Formula & Space group & Case & Theory & Volume per atom [Å³/atom] \\
\hline
orthorhombic Cu3AsP2Cl2 & #42 & - & PET-OMAD-S (machine-learned potential) & 19.0 \\
monoclinic Sc3CoBC3 & #8 & [100] axis strained uniaxially by -1.5% & PBE & 11.5 \\